First-principles data

formula  system  functional  result
zinc blende CdS  +2.4% [111] uniaxial strain  Stillinger-Weber (force field)  E_strain 4.886 meV atom⁻¹; uniaxial stress σ (positive in tension) 2.623 GPa
CuAu-type InGaP2  (001) plane strained biaxially by +2%, remaining dimensions unchanged  MACE-MPA-0 (machine-learned potential)  E_strain 9.162 meV atom⁻¹; average in-plane stress (tensile positive) 2.923 GPa